Calculated properties

We ran r²SCAN on monoclinic Ba<sub>3</sub>Zn<sub>2</sub>Sn<sub>4</sub> (space group C2/m) (+2% biaxial strain in the (001) plane) and found that its cell length a is 13.38 Å, its b-axis length is 4.815 Å, its c-axis length is 9.516 Å, its volumetric mass density is 5.542 g/cm³, its mean nearest-neighbour distance is 2.981 Å and its shortest bond length from Sn to its first coordination sphere is 2.657 Å.